DFT results

crystal; symmetry; system; method; remark; result
HgSn3; P63/mmc, #194; -; DFT-PBE; doubtful; electronic DOS in a window of about ±0.2 eV centered on the Fermi energy 0.453 states/eV per atom
Nb2Se3; P21/m; (010) surface, 3.4 Å film; DFT-PBE; -; electronic DOS in a window of about ±0.2 eV centered on the Fermi energy 1.064 states/eV per atom
C49 TiSi2; Cmcm; (001) surface, 5.3 Å film; optB88-vdW; -; electronic DOS in a window of about ±0.2 eV centered on the Fermi energy 0.497 states/eV per atom
zinc blende GaBi; -; (110) surface plane, slab thickness = 13.4 Å; PBE+D3(BJ); doubtful; electronic DOS in a window of about ±0.2 eV centered on the Fermi energy 0.050 states/eV per atom
NiCuAl2; P4/mmm, #123; (110) surface plane, slab thickness = 6.1 Å; DFT-PBE; -; electronic DOS in a window of about ±0.2 eV centered on the Fermi energy 0.405 states/eV per atom
In2SbBi; P4mm, #99; freestanding sheet, 2 layers thick; PBEsol+D3; doubtful; electronic DOS in a window of about ±0.2 eV centered on the Fermi energy 0.278 states/eV per atom
Al2Cu; -; thin film exposing the (001) face, slab thickness ca. 13 Å, Miller indices {111} referred to the underlying cubic lattice; optB86b-vdW; -; electronic DOS in a window of about ±0.2 eV centered on the Fermi energy 0.367 states/eV per atom
MoCoSi; F-43m, #216; -; RPBE; -; "electronic DOS in a window of about ±0.2 eV centered on the Fermi energy 1.496 states/eV per atom; average band velocity magnitude at E_F 1.849 10⁵ m/s; largest single-site spin moment (m_max) 0.000 μ_B"
CoCu; P-6m2; (11-20) surface, 6.1 Å film; DFT-PBEsol; -; "electronic DOS in a window of about ±0.2 eV centered on the Fermi energy 1.127 states/eV per atom; largest single-site spin moment (m_max) 1.871 μ_B"
SbGaSe2Te; R3m, #160; freestanding sheet, 2 layers thick; DFT (LDA); doubtful; electronic DOS in a window of about ±0.2 eV centered on the Fermi energy 0.168 states/eV per atom
WMoC; P3m1, #156; -; DFT-PBEsol; -; "electronic DOS in a window of about ±0.2 eV centered on the Fermi energy 0.466 states/eV per atom; average band velocity magnitude at E_F 6.557 10⁵ m/s; G_H 161.0 GPa; Young's modulus (Voigt–Reuss–Hill average) 412.1 GPa; single-crystal elastic constant C11 526.5 GPa; single-crystal elastic constant C12 152.7 GPa"
LaIrGe3; I4mm, #107; (100) surface plane, slab thickness = 6.7 Å; revPBE; doubtful; electronic DOS in a window of about ±0.2 eV centered on the Fermi energy 0.351 states/eV per atom
PdTe2; P-3m1; (10-10) surface, 10.5 Å film; DFT (LDA); doubtful; electronic DOS in a window of about ±0.2 eV centered on the Fermi energy 0.304 states/eV per atom
Ni2B; I4/mcm, #140; (101) surface plane, slab thickness = 6.4 Å; DFT-PBE; -; electronic DOS in a window of about ±0.2 eV centered on the Fermi energy 0.660 states/eV per atom
Sr2LaTaAs4; C2/m, #12; -; DFT-r2SCAN; -; electronic DOS in a window of about ±0.2 eV centered on the Fermi energy 0.151 states/eV per atom
TiGeSi; Fdd2, #43; (100) surface plane, slab thickness = 4.9 Å; DFT-PBE; -; electronic DOS in a window of about ±0.2 eV centered on the Fermi energy 0.477 states/eV per atom
MoRu; Pm-3m, #221; (110) surface plane, slab thickness = 6.6 Å; DFT-PBE; -; "electronic DOS in a window of about ±0.2 eV centered on the Fermi energy 1.563 states/eV per atom; spin polarization near the Fermi level 11.99 %; largest single-site spin moment (m_max) 0.211 μ_B"
CuAlAsI; R3m, #160; -; PBE+D3(BJ); -; "electronic DOS in a window of about ±0.2 eV centered on the Fermi energy 0.356 states/eV per atom; average band velocity magnitude at E_F 7.191 10⁵ m/s"
Mg2PdZn; P4/mmm, #123; -; DFT-PBE; -; electronic DOS in a window of about ±0.2 eV centered on the Fermi energy 0.309 states/eV per atom
2H-Ag; -; (0001) surface plane, slab thickness = 9.5 Å; DFT-PBEsol; -; electronic DOS in a window of about ±0.2 eV centered on the Fermi energy 0.303 states/eV per atom
rock-salt ZrN; Fm-3m; (110) surface, 8.1 Å film; DFT-PBEsol; -; electronic DOS in a window of about ±0.2 eV centered on the Fermi energy 0.492 states/eV per atom
Li3Ag; Fm-3m, #225; (110) surface plane, slab thickness = 9.1 Å; PBE+D4; doubtful; electronic DOS in a window of about ±0.2 eV centered on the Fermi energy 0.385 states/eV per atom
WSiGe; Cmmm; -; DFT (LDA); -; electronic DOS in a window of about ±0.2 eV centered on the Fermi energy 0.174 states/eV per atom
tetra-auricupride (AuCu); -; (110) surface plane, slab thickness = 6.1 Å; DFT (LDA); -; electronic DOS in a window of about ±0.2 eV centered on the Fermi energy 0.322 states/eV per atom
Ti4NbN5; Immm, #71; (001) surface plane, slab thickness = 22.8 Å; DFT-PBE; -; electronic DOS in a window of about ±0.2 eV centered on the Fermi energy 0.457 states/eV per atom
WMoSb2; P-6m2, #187; (11-20) surface plane, slab thickness = 3.6 Å; AM05; -; electronic DOS in a window of about ±0.2 eV centered on the Fermi energy 1.736 states/eV per atom
HfTi3N4; C2/m, #12; (010) surface plane, slab thickness = 6.1 Å; DFT-PBEsol; -; electronic DOS in a window of about ±0.2 eV centered on the Fermi energy 0.475 states/eV per atom
TiRuNiAl; P4mm, #99; (110) surface plane, slab thickness = 6.4 Å; DFT-PBEsol; -; electronic DOS in a window of about ±0.2 eV centered on the Fermi energy 0.479 states/eV per atom
InGaSe2; P4/mmm; (110) surface, 5.8 Å film; vdW-DF-C09; -; electronic DOS in a window of about ±0.2 eV centered on the Fermi energy 0.403 states/eV per atom
Ru2NiSi6; Immm; (100) surface, 3.9 Å film; DFT-PBE; -; electronic DOS in a window of about ±0.2 eV centered on the Fermi energy 0.345 states/eV per atom
ZrTiSi4; F222, #22; (110) surface plane, slab thickness = 8.5 Å; DFT (LDA); -; electronic DOS in a window of about ±0.2 eV centered on the Fermi energy 0.644 states/eV per atom
PtCuAl4; P4/mmm; (101) surface, 10.1 Å film; DFT-PBEsol; -; electronic DOS in a window of about ±0.2 eV centered on the Fermi energy 0.399 states/eV per atom